Simulation summary

Formula  System  Functional  Remark  ∫(ρ↑ − ρ↓) dV over the atom's Voronoi cell [electrons]  Atomic s spin population ρ$_{s}$ (PAW sphere) [electrons]  Local p-channel spin population (PAW-sphere projection) [electrons]  d-projected spin magnetization within the atom's PAW sphere [electrons]
c-Si  pair made of a substitutional sulfur dopant and the vacancy, charge -1, spin 1/2, about Cs symmetry, nucleus: Si with 4 Si at 2.36 to 2.38 Å, 6.24 Å from the atom with the most spin, mean of 2 alike  DFT-HSE06  sensitive to the k-mesh  0.016  0.002  0.006  0.001